First-principles data

An In atom (bonded to 5 O; 3.89 Å from the defect) at interstitial H (charge -1; as H on metal; nearest metals Ga at 1.6 Å, Zn at 2.1 Å, Ga at 3.2 Å, Zn at 3.4 Å and In at 3.7 Å) in low-density amorphous structure of InGaZnO4 at 4.75 grams per cubic centimetre was studied in HSE06 on r²SCAN geometries (remark: such values missed their lab check, which had only other elements; a learned potential made the glass; usually not the lowest form at this charge), where its ¹¹⁵In NQCC (C_Q) equals 304 MHz.
the formation of C* and O* from CO* on the Ru(10-15) facet with O preadsorbed at an areal density of 14.8 nm⁻² (A = 1.35 nm²) was studied in harmonic transition-state theory on RPBE//rev-vdW-DF2 (remark: the barrier may be too high, as the path starts above the reactants' lowest state; the surface itself rearranges; the layer rearranges into a higher form than its reference, and a lower one may exist; the search may have missed a lower arrangement of the layer), where its log10 of the forward rate constant in s⁻¹ at 200 °C equals -24.5, its log10 of the forward rate constant in s⁻¹ at 300 °C equals -18.2, its log10 of the forward rate constant in s⁻¹ at 400 °C equals -13.7 and its base-10 logarithm of the reaction probability per incident gas molecule at 300 °C, if not blocked by the layer equals -29.7.
Within PBE0-D3(BJ)//ωB97X-D3(BJ), the gas-phase dissociative electron attachment e⁻ + IrCp(CO)(CNMe) → Ir(CO)(CNMe) + Cp⁻ (CNMe: methyl isocyanide) (remark: not checked against measurements) is found to have a thermodynamic threshold (T = 0 K) of 2.12 eV.
The reaction Si2H5* → SiH* + SiH4(g) (elimination from an adsorbed fragment; the group's SiH3 leaves with one of its own H atoms) at the two atoms of one dimer (Ge-Si2H5 and Ge-H) on otherwise H-covered Si(001)-2×1 (2.36 nm² cell) was studied in r²SCAN+rVV10, where its zero-point-energy correction to the energy barrier from the initial state of the path equals -0.05 eV and its ΔE_ZPE of the reaction, with the products at infinite separation equals -0.06 eV.